* PdCu4 (P42/m), -2.4% biaxial strain in the (001) plane: r²SCAN density of states within about 0.4 eV of the Fermi level 0.316 states/eV per atom, energy relative to the unstrained cell 6.966 meV/atom, mean in-plane stress, positive in tension -3.723 GPa
* Ti₂MnCdC (I4/mmm), on the lattice of Sc2MnCdC: LDA density of states within about 0.4 eV of the Fermi level 1.129 states/eV per atom, largest spin moment on one atom 2.149 μB
* K₄NiO₄ (C2/m), no spin: optB88-vdW density of states within about 0.4 eV of the Fermi level 1.199 states/eV per atom
* BaRhSi (P2₁3): r²SCAN density of states within about 0.4 eV of the Fermi level 0.659 states/eV per atom
* CoIrSb₂O₈ (P1̄), +0.75% biaxial strain in the (010) plane: r²SCAN density of states within about 0.4 eV of the Fermi level 0.445 states/eV per atom, energy relative to the unstrained cell 0.560 meV/atom, mean in-plane stress, positive in tension 1.259 GPa
* Cu9In2Ge (P4/mmm): HSE06 density of states within about 0.4 eV of the Fermi level 0.226 states/eV per atom
* HfZrV₆Ge₄ (Amm2), +1.2% biaxial strain in the (001) plane: mBEEF (remark: doubtful: the average over energy may be far from the value at the Fermi level itself, and can even change the other way) density of states within about 0.4 eV of the Fermi level 0.501 states/eV per atom
* Fe₁₀CoPd (C2/m), -1% uniaxial strain along [010]: r²SCAN density of states within about 0.4 eV of the Fermi level 0.533 states/eV per atom, spin polarisation near the Fermi level -51.72 %, largest spin moment on one atom 3.016 μB, energy relative to the unstrained cell 0.483 meV/atom, uniaxial stress, positive in tension -1.447 GPa
* In4Al2NSb5 (Pm): v2-sregTM density of states within about 0.4 eV of the Fermi level 0.156 states/eV per atom
* NbWS₂Se₂ (Pm), +1.6% biaxial strain in the (001) plane: rev-vdW-DF2 density of states within about 0.4 eV of the Fermi level 0.392 states/eV per atom, energy relative to the unstrained cell 6.653 meV/atom, mean in-plane stress, positive in tension 3.416 GPa
* BaMnOsO₆ (P3̄1m): TASK density of states within about 0.4 eV of the Fermi level 0.434 states/eV per atom, spin polarisation near the Fermi level 34.50 %, largest spin moment on one atom 2.807 μB
* CuInSbSe4 (Imma), on the lattice of CuInSbS4: r2SCAN+D4 density of states within about 0.4 eV of the Fermi level 0.230 states/eV per atom